Computed values

At the r2SCAN+U+rVV10 level, trigonal CsCrGe<sub>2</sub>Br<sub>8</sub> [P-3] shows a site moments (Cr) of 2.89 μB.
At the r2SCAN+rVV10 level, MnCrTe3 [R-3] shows a site moments (Mn) of 4.09 μB, a site moments (Cr) of 3.30 μB and a site moments (Te) of -0.18 μB.
At the r2SCAN meta-GGA level, orthorhombic Y<sub>4</sub>CoPt<sub>3</sub> [Pmm2] shows a site moments (Co) of 1.69 μB.
According to r2SCAN meta-GGA, trigonal Ni<sub>3</sub>Cu<sub>2</sub>Al [P-3m1] has a site moments (Ni) of 0.22 μB.